Compound  Space group  Case  Method  Seebeck coefficient with 10¹⁹ electrons per cm³ at 900 K by AMSET [μV/K]  Peak power factor with electrons at 900 K by AMSET [μW/(cm K²)]  Peak power factor with electrons at 900 K by AMSET along the best axis [μW/(cm K²)]  Ratio of the best axis's peak power factor with electrons at 900 K by AMSET to the worst axis's at that doping  Peak figure of merit with electrons at 900 K for an assumed lattice
MgPo  R-3m  temperature: 900, bands: hse06, carriers: electrons, doping: 19  AMSET without the carriers' screening of phonons (r2SCAN's bands fitted to HSE06's, with spin-orbit coupling)  -276  19.0  26.3  4.5  0.80